Simulation summary

formula	space group	system	theory	remark	result
CdZnBr4	C2/m	-	PBE+D3(BJ)	-	mean electron effective mass 0.26 m_e
InGaSeTe	P3m1	nanosheet, 1 ML	GLLB-SC	-	calculated band gap 1.0 eV
NbNi3	Pmmn	(100) surface, 4.2 Å film	r²SCAN	-	work function 4.8 eV
RuNi(10-10) surface	R-3m	4.5 Å thin film	PW91	doubtful: it includes the strain energy of another functional's geometry	surface energy 2.6 J/m2
Ni2GeSi	Pmn21	(100) surface, 8.4 Å film	PBE	-	density of states within about 0.2 eV of the Fermi level 0.471 states/eV per atom
SrCu2Sb2	P4/nmm	neutral Sb vacancy (5-fold site), 30-atom cell	PBE+D3	doubtful	density of states within about 0.4 eV of the Fermi level 0.269 states/eV per atom
SrMg2N2	P-3m1	-	PET-OMAD-S (machine-learned potential)	-	formation energy -0.8 eV/atom
Sc2TaNbO8	C2	-	PBE	-	formation energy -3.1 eV/atom
Ba2CaF6(11-20) surface	P-3m1	4.2 Å thin film	PBEsol	-	electron affinity 1.0 eV
Cd5S2SeTe2	Cm	neutral vacancy on the Te sublattice (site 1 of 2), supercell size: 30 atoms, reference: pure elements	r²SCAN	-	formation energy 2.3 eV
zincblende CuCl(110) surface	F-43m	7.7 Å thin film	PBE	doubtful: the cells may differ in a second way, such as a distortion that only some of them made, so their differences needn't come from the stated change	electron affinity 3.5 eV
PbGe	F-43m	-	PBE	-	density of states within about 0.2 eV of the Fermi level 0.196 states/eV per atom; mean Fermi velocity 7.951 10⁵ m/s
MgZr2O5	Cmcm	(001) surface, 5.2 Å film	PBEsol	-	calculated band gap 3.5 eV
BaMg2P2(11-20) surface	P-3m1	13.2 Å thin film	r²SCAN	-	electron affinity 2.5 eV
Sc5InN6	C2/m	-	LDA	doubtful: it includes the strain energy of another functional's geometry	formation energy -1.9 eV/atom
Pb2SSe	P4/mmm	(110) surface, 9.0 Å film	PBE	doubtful: it includes the strain energy of another functional's geometry	surface energy 0.2 J/m2
BeCdZn2S4	P3m1	-	PBEsol	-	lattice constant a 3.761 Å; lattice constant c 12.54 Å
Fe2Ni(010) surface	Immm	6.8 Å thin film	PET-OMat-S (machine-learned potential)	-	surface energy 2.4 J/m2
Ta2NbCr3N6	P31m	-	PBEsol	-	density of states within about 0.4 eV of the Fermi level 0.561 states/eV per atom; spin polarisation near the Fermi level -10.54 %; largest spin moment on one atom 1.135 μB; energy of mixing from NbCrN2 and TaCrN2 in the P3m1 structure -1.427 meV/atom
TiNbSi2(010) surface	Cmmm	9.0 Å thin film	LDA	doubtful: it includes the strain energy of another functional's geometry	surface energy 1.6 J/m2
Hf2SSe2Te	P3m1	neutral Se antisite on the S site, 24-atom supercell	PBE+D3(BJ)	-	density of states within about 0.4 eV of the Fermi level 0.466 states/eV per atom
NbW3TeS3Se4	-	sheet	SevenNet-l3i5 (machine-learned potential)	-	formation energy -0.7 eV/atom
SnGe3Se2Te2	Pm	neutral Sn antisite on the Te site (6-fold site), 32-atom supercell	RPBE	-	calculated gap between filled and empty levels 0.000 eV
YMn6Sn6	P6/mmm	-	MACE-MPA-0 (machine-learned potential)	-	volume 19 Å³/atom